When B2 NiMn [Pm-3m] (+3% uniaxial strain along [001]) is calculated with LAK, the magnetization M is 2.44 μB/atom. We ran r2SCAN meta-GGA on the barium iron bismuth oxide Ba3FeBi2O9 [P-3m1] (+2.25% shear deformation between [11-20] and [1-100]) and found that its magnetization M is 0.30 μB/atom. When ThCr2Si2-type GdIr2Si2 (biaxially strained by +1% in the (001) plane) is calculated with DFT (PBEsol), the magnetization M is 0.00 μB/atom. When the praseodymium gold silicide PrAuSi [P63mc] is calculated with optPBE-vdW, the magnetization M is 0.70 μB/atom.